1. Ag2P2O7 (C2/c): HSE06 ε_∞ 4.04, refr. index 2.01, Δn 0.214, reflectivity below the band gap 0.112, electronic part of the polarisability (α_el) 17.8 Å³ per formula unit
2. Ta7BiO19 (P-6c2): HSE06 ε_∞ 5.00, refr. index 2.24, Δn 0.054, reflectivity below the band gap 0.146, electronic part of the polarisability (α_el) 45.9 Å³ per formula unit
3. MnBr2 (P-3m1): r2SCAN+U+rVV10 and HSE06 ε_∞ 3.68, ionic contribution to the dielectric constant 3.56, refr. index 1.92, Δn 0.154, reflectivity below the band gap 0.099, electronic part of the polarisability (α_el) 9.07 Å³ per formula unit
4. CrMg3N3 (Cmcm): HSE06 ε_∞ 7.46, refr. index 2.73, Δn 0.843, reflectivity below the band gap 0.215, electronic part of the polarisability (α_el) 13.2 Å³ per formula unit